DFT results

- WNi₃In₂ intermetallic [No. 123]: LDA bulk modulus 189 GPa
- Rb₂HgGeSe₄ [No. 121]: PET-OMAD-S (machine-learned potential) bulk modulus 21 GPa
- Pd₅Cd intermetallic [No. 123]: PET-OMat-S (machine-learned potential) bulk modulus 142 GPa
- indium aluminum phosphide InAl₄P₅ [No. 82]: r2SCAN bulk modulus 86 GPa
- cadmium manganese phosphide CdMnP [No. 129]: PBEsol bulk modulus 130 GPa
- MgBe₃S₂Te₂ [No. 160]: PBEsol bulk modulus 61 GPa
- HfPtPdAu intermetallic [No. 119]: BEEF-vdW bulk modulus 174 GPa
- barium copper arsenide BaCu₄As₂ [No. 65]: PBEsol bulk modulus 72 GPa